Simulation summary

r2SCAN run on InAlP2 in P-4m2, Bi on Al's site finished: number of unpaired electrons per defect of charge +2 = 0.0, number of unpaired electrons per defect of charge +1 = 1, number of unpaired electrons per defect of charge 0 = 0.0, local magnetic moment on the Bi atom in charge state +1, within its PAW sphere = -0.01 μ_B